{"formula": "B3 MgTe", "xc": "PBEsol", "Poisson's ratio (Hill)": 0.356, "vL (polycrystal) [km/s]": 3.711, "shear sound speed (polycrystalline) [km/s]": 1.757, "θD^el [K]": 182.7}
{"formula": "CsCdI3", "sg": "Pm-3m", "xc": "r2SCAN", "Poisson's ratio (Hill)": 0.290, "vL (polycrystal) [km/s]": 2.749, "shear sound speed (polycrystalline) [km/s]": 1.496, "θD^el [K]": 141.9}
{"formula": "zincblende InP", "xc": "PBE", "Poisson's ratio (Hill)": 0.277, "calculated Vickers hardness (empirical relation) [GPa]": 4.674, "vL (polycrystal) [km/s]": 4.699, "shear sound speed (polycrystalline) [km/s]": 2.608, "θD^el [K]": 289.7, "measured": "Poisson's ratio 0.36, hardness 520 kgf/mm² (zincblende), longitudinal speed of sound 5.13 km/s (zincblende, 300 K), transverse speed of sound 3.1 km/s, Debye temperature 321 K (zincblende, 300 K)"}
{"formula": "CeS", "sg": "Fm-3m", "xc": "r2SCAN", "Poisson's ratio (Hill)": 0.244, "vL (polycrystal) [km/s]": 5.141, "shear sound speed (polycrystalline) [km/s]": 2.990, "θD^el [K]": 347.4}